We ran r²SCAN on an O atom (bonded to 2 In, 1 Ga and 1 Zn at 2.05 to 2.18 Å) in underdense amorphous InGaZnO4 of density 5.24 g/cm³ (pristine, quenched model 6) (remark: such values missed their lab check; a learned potential made the glass) and found that its C_Q (e²qQ/h) of ¹⁷O is -1.97 MHz and its electric field gradient asymmetry parameter is 0.88.